Computed values

1. Al4SbP3 (P-43m): PBE+D3(BJ) energy of mixing from AlP and AlSb in the F-43m structure 63.03 meV/atom
2. ordered AlSb$_{0.75}$P$_{0.25}$ (P$\bar{4}$3m, no. 215): PBE+D3(BJ) energy of mixing from AlP and AlSb in the F-43m structure 50.26 meV/atom